{"formula": "BaGe", "sg": "Cmcm", "xc": "DFT-r2SCAN", "energy of formation [eV per atom]": -0.72}